First-principles data

1. amorphous Al2O3 with 7.2 OH per 100 Å² of surface, reaction O-H* + ZnEt2 → O-ZnEt* + C2H6 (ZnEt2 = diethylzinc) at a full inhibitor layer of (dimethylamino)trimethylsilane (bound by SiMe3(NMe2) + H* → SiC3H9* + C2H7N; 2.7 per nm²), less one molecule per cell,, 1.11 nm² supercell, gas pressure 10 Pa: transition-state theory on r2SCAN+rVV10 (remark: not checked against measurements; one patch of a glass that a learned potential made; the slab has a lower form; with estimated vibrations) log10 of the net rate per site in s⁻¹, ignoring competing reactions (150 °C) 4.4, log10 of the net rate per site in s⁻¹, ignoring competing reactions (250 °C) 4.3, log10 of the net rate per site in s⁻¹, ignoring competing reactions (350 °C) 4.2
2. clean Cu(111) surface, reaction Ru(EtCp)2 → C14H17Ru* + H* (by C-H scission; Ru(EtCp)2 = bis(ethylcyclopentadienyl)ruthenium) at a full inhibitor layer of butyltrihydroxysilane (bound by Si(nBu)(OH)3 → SiC4H11O3* + ½ H2; 5.4 per nm²), less one molecule per cell,, 1.48 nm² periodic slab model: rev-vdW-DF2//r2SCAN+rVV10 (remark: not checked against measurements; the inhibitors move aside, over an unknown barrier; the reference layer relaxed to a lower form) reaction energy (from the separated reactants to the adsorbed products) 2.51 eV
3. bare Ru(0001), (cyclopentadienyl)tris(dimethylamido)hafnium adsorbed on a full inhibitor layer of benzenethiol (bound by PhSH → C6H5S* + ½ H2; 1.9 per nm²), less one molecule per cell,, 1.57 nm² cell, gas at 10 Pa: transition-state theory on rev-vdW-DF2//r2SCAN+rVV10 (remark: not checked against measurements; the inhibitors move aside, over an unknown barrier; with estimated vibrations) log10 of the equilibrium fractional coverage by the intact molecule, ignoring reactions (250 °C) -4.4
4. AlN(0001), with NH2 on three in four of the top Al atoms and NH3 on the rest, carrying the product of Ru(chd)(CO)3 → Ru(chd)(CO)2* + CO, reaction Ru(chd)(CO)2* + H2 → Ru(chd)(CO)2(H2) (which leaves the surface), 1.00 nm² supercell, gas pressure 10 Pa: transition-state theory on HSE06-D3(BJ)//r2SCAN+rVV10 (remark: not checked against measurements; a barrierless path may exist; the polar slab has an unscreened field; the surface rearranged as it relaxed) Arrhenius activation energy of the reaction from the adsorbed state (250 °C) 0.43 eV, log10 of the rate constant of the reaction from the adsorbed state in s⁻¹ (250 °C) 11.3, log10 of the reverse rate constant in s⁻¹ (250 °C) 12.4, log10 of the reaction probability per collision (250 °C) -2.7
5. amorphous HfO2 with 6.7 OH per nm², carrying the product of Ru(dmbd)(CO)3 → Ru(dmbd)(CO)2* + CO, reaction Ru(dmbd)(CO)2* + H2 → Ru(dmbd)(CO)(H2)* + CO, 1.19 nm² cell, gas at 10 Pa: transition-state theory on ωB97M-V//r2SCAN+rVV10 (remark: not checked against measurements; one patch of a glass that a learned potential made; the ligand could probably leave far faster unaided; the precursor's own reaction is doubtful; with estimated vibrations) log10 of the net rate per site in s⁻¹, ignoring competing reactions (150 °C) -14.0, log10 of the net rate per site in s⁻¹, ignoring competing reactions (250 °C) -10.5, log10 of the net rate per site in s⁻¹, ignoring competing reactions (350 °C) -8.1, log10 of the net rate per site in s⁻¹, ignoring competing reactions (450 °C) -6.3
6. O-precovered W(110) (θ = 0.5 ML, threefold hollows, 2×1 structure), reaction MoCl5 → MoCl4* + Cl* at a full inhibitor layer of aniline (bound by aniline → C6H6N* + ½ H2; 3.5 per nm²), less one molecule per cell,, 1.70 nm² periodic slab model: rev-vdW-DF2//r2SCAN+rVV10 (remark: not checked against measurements; an unconfirmed saddle; its electronic state is in doubt) transition-state energy (relative to the separated reactants) -1.53 eV, activation barrier (from the adsorbed state) 0.39 eV
7. pristine TiN(100), Mo(CO)6 adsorbed on a full inhibitor layer of octylphosphonic acid (bound by OctPO3H2 → PC8H18O3* + ½ H2; 5.0 per nm²), 1.78 nm² periodic slab model: r2SCAN+rVV10 shortest distance from the molecule's C to an inhibitor's H 2.65 Å, height of the precursor's Mo above the undisturbed layer's top heavy atom 2.2 Å, net Bader charge of the adsorbed molecule -0.02 e
8. amorphous Si2N2O surface terminated with 1.7 NH2, 3.4 OH and 3.4 NH groups per nm², reaction O-H* + Ru(EtCp)2 → O-Ru(EtCp)* + EtCpH (Ru(EtCp)2 = bis(ethylcyclopentadienyl)ruthenium) at a full inhibitor layer of (dimethylamino)trimethylsilane (bound by SiMe3(NMe2) + H* → SiC3H9* + C2H7N; 2.5 per nm²), less one molecule per cell,, 1.18 nm² periodic slab model: rev-vdW-DF2//r2SCAN+rVV10 (remark: not checked against measurements; its edge-sharing tetrahedra may be unusually reactive; one patch of a glass that a learned potential made; the slab has a lower form) transition-state energy (relative to the separated reactants) 2.04 eV, activation barrier (from the adsorbed state) 2.68 eV, shift of the transition-state energy by the inhibitor (inhibited less uninhibited surface, each at its best site) 0.86 eV, reaction energy (from the separated reactants to the adsorbed products) 1.56 eV, reaction energy (from the separated reactants to the separated products) 2.11 eV
9. amorphous SiO2 with 4.1 OH per 100 Å² of surface, reaction C4H11O2Si* + H2 → C4H12O2Si + H* at a full inhibitor layer of butyltrihydroxysilane (bound by Si(nBu)(OH)3 + H* → SiC4H11O2* + H2O; 2.8 per nm²), 1.45 nm² supercell, gas pressure 10 Pa: transition-state theory on r2SCAN+rVV10 (remark: this method missed its lab check on layers' densities and losses; one patch of a glass that a learned potential made; the slab has a lower form) log10 of the net rate per site in s⁻¹, ignoring competing reactions (150 °C) -28.3, log10 of the net rate per site in s⁻¹, ignoring competing reactions (250 °C) -22.4, log10 of the net rate per site in s⁻¹, ignoring competing reactions (350 °C) -18.3, log10 of the net rate per site in s⁻¹, ignoring competing reactions (450 °C) -15.4
10. a-Si3N4 with 4.3 F/nm² and 4.3 NH/nm², reaction N-H* + Ru(EtCp)2 → N-Ru(EtCp)* + EtCpH (Ru(EtCp)2 = bis(ethylcyclopentadienyl)ruthenium), 1.16 nm² supercell, gas pressure 10 Pa: transition-state theory on rev-vdW-DF2//r2SCAN+rVV10 (remark: not checked against measurements; its edge-sharing tetrahedra may be unusually reactive; one patch of a glass that a learned potential made; the slab has a lower form) Arrhenius activation energy of desorption of the gaseous product (250 °C) 1.58 eV, log10 of the rate constant of desorption of the gaseous product in s⁻¹ (250 °C) 4.4
11. Si(100)-(2×1):H with one H per dimer atom, reaction Ru(acac)2(CO)2 → RuC12H14O6* (in which the surface's Si-Si bond parts; Ru(acac)2(CO)2 = bis(acetylacetonato)dicarbonylruthenium), 2.36 nm² periodic slab model: rev-vdW-DF2//r2SCAN+rVV10 (remark: r2SCAN+rVV10 missed its lab check on barriers) activation barrier (from the adsorbed state) 2.14 eV, transition-state energy (relative to the separated reactants) 1.60 eV
12. hydroxylated hexagonal La2O3(0001), with 10.0 OH per nm², HfCl4 adsorbed on a full inhibitor layer of aniline (bound by aniline + OH* → C6H6N* + H2O; 3.3 per nm²), 1.20 nm² cell, gas at 10 Pa: transition-state theory on rev-vdW-DF2//r2SCAN+rVV10 (remark: not checked against measurements; the slab has a lower form; the surface has many forms, and lower ones may exist; with estimated vibrations) log10 of the equilibrium fractional coverage by the intact molecule, ignoring reactions (250 °C) -10.4